1. strontium lanthanum bismuth bromide Sr15LaBi12Br4 (C222_1): r²SCAN+rVV10 shear modulus 14 GPa, Young modulus 36 GPa
2. CaMnPH (P4/nmm): r2SCAN meta-GGA shear modulus 42 GPa, Young modulus 100 GPa
3. tungsten boride WB2 (R-3m): optB86b-vdW mass density 11.88 g/cm^3, decomposition energy (negative if stable) 16 meV per atom, Fermi-level density of states 0.11 per eV per atom; vs measured: WB2 (hexagonal): density 12.75 g/cm³
4. rubidium sodium molybdenum oxide RbNaMo2O4 (R-3m): r²SCAN+U shear modulus 58 GPa, Young modulus 146 GPa
5. (NH4)4NbW3O12 (I-4m2): r2SCAN meta-GGA shear modulus 127 GPa, Young modulus 318 GPa
6. Ta3WN4 (P-6m2), (10-10) surface: r2SCAN meta-GGA surface formation energy 2.06 J/m²
7. ScRh2In (Fm-3m): phonons alone in PBEsol, at 300 K, with spin-orbit coupling phonon-limited electrical resistivity at room temperature including spin-orbit coupling 9.13 μΩ·cm, electron mean free path λ at room temperature (with SOC) 38.5 nm
8. TlCu3In6SiTe13 (P1): r2SCAN meta-GGA heat of formation -0.35 eV/atom
9. sodium copper oxide NaCuO2 (C2/m), temperature: 300, grain: 50: Boltzmann equation in PET-MAD, on a structure that the potential relaxed and DFT didn't average lattice thermal conductivity at room temperature for a grain size of 50 nm (BTE, machine-learning potential) 10.64 W m⁻¹ K⁻¹
10. CaGeSi4 (P-3m1): DFT (PBEsol) shear modulus 43 GPa, Young modulus 108 GPa
11. B2 ScRh (Pm-3m): r2SCAN meta-GGA mass density 7.42 g/cm^3, decomposition energy (negative if stable) -132 meV per atom, cohesive energy E_c 5.81 eV/atom, Fermi-level density of states 0.27 per eV per atom
12. CaGe3Te4 (R3m): r²SCAN+rVV10 net magnetic moment μ 0.00 μB per atom